DFT results

Crystal	Space group	Case	Method	Result	expt.
K2BaMgI6	Cmc21	-	DFT-HSE06	computed least direct gap 4.41 eV; computed band gap with spin-orbit coupling 4.25 eV	-
Be1 I8 Li6	Fm-3m, no. 225	-	DFT-HSE06	computed least direct gap 3.78 eV; computed band gap with spin-orbit coupling 3.42 eV	-
B2 O3	P32, no. 145	-	PBE0	computed least direct gap 11.31 eV; density 3.16 g/cm³	B2 O3 (amorphous): density 1.81 g/cm³ (quenched glass)
ordered Hg0.5Zn0.5As2	C2, no. 5	-	DFT-r2SCAN	computed least direct gap 1.08 eV	-
ordered CuGa0.5Al0.5S2	I-42m, no. 121	-	DFT-HSE06	computed least direct gap 2.17 eV; computed band gap with spin-orbit coupling 2.15 eV	-
CuN3	I41/amd	-	DFT-HSE06	computed least direct gap 2.04 eV	CuN3 (I41/a): band gap 4.17 eV
Ge1 In2 Se5	P-1, no. 2	-	r2SCAN+rVV10	computed least direct gap 0.75 eV	-
Ba1 Cu3 O5 Sb1	P2/c, no. 13	no spin	DFT-r2SCAN	computed least direct gap 0.69 eV	-
Mg2 O3 Zn1	P-3m1, no. 164	-	DFT-HSE06	computed least direct gap 5.08 eV	-
Ga1 Mo1 O4	I41/a, no. 88	-	DFT-HSE06	computed least direct gap 2.20 eV	-
As2 Ba2 Mn2 Te5 Zn4	I-4m2, no. 119	-	DFT-HSE06	computed least direct gap 1.37 eV; computed band gap with spin-orbit coupling 1.24 eV	-
Be2 Si15 Sr2	R3, no. 146	-	DFT-r2SCAN	computed least direct gap 0.87 eV	-
Cd1 Cl1 H1 O1	P3m1, no. 156	-	DFT-HSE06	computed least direct gap 4.21 eV; computed band gap with spin-orbit coupling 3.94 eV	-
Pb3ZrO5	P-1	-	r2SCAN+rVV10	computed least direct gap 2.60 eV	-
Bi1 Fe1 Mn1 O12 Sb2 Sr3	Cc, no. 9	-	DFT-HSE06	computed least direct gap 2.31 eV	-
Fe2 Ga1 O6 V1	R3, no. 146	-	DFT-HSE06	computed least direct gap 2.09 eV; density 5.45 g/cm³	-
AlPO4	I4/m	-	DFT-HSE06	computed least direct gap 7.24 eV	-
Hf1 La1 Mn1 O5	P31m, no. 157	-	r2SCAN+U	computed least direct gap 1.97 eV	-
vaterite-type YBO3	C2/c, no. 15	-	r2SCAN+rVV10	computed least direct gap 5.98 eV	-
Ag2 Cs1 F12 Fe3	P1, no. 1	-	DFT-HSE06	computed least direct gap 2.95 eV	-
Be1 Mo1 N2	P63mc, no. 186	-	DFT-HSE06	computed least direct gap 1.91 eV	-
Cu1 Mg2 O3	Immm, no. 71	-	r2SCAN+U	computed least direct gap 1.33 eV	-
Cs1 Pb1 Se4 V1	P21/c, no. 14	-	DFT-HSE06	computed least direct gap 2.11 eV; computed band gap with spin-orbit coupling 2.01 eV	-
Bi1 Si3 Sn3	P3m1, no. 156	-	DFT-r2SCAN	computed least direct gap 0.09 eV	-